{"formula": "rubidium yttrium sulfide (RbYS2)", "sg": "R-3m", "xc": "LDA", "computed direct band gap [eV]": 2.679}
{"formula": "GeSi3", "sg": "P3m1", "case": "-3% biaxial strain in the (0001) plane", "xc": "r²SCAN", "computed direct band gap [eV]": 1.350}